First-principles data

With DFT-r2SCAN, we obtain for ScTiHf2Pd12 (space group I4/mmm, no. 139) a mean atomic volume of 15.5 Å³/atom.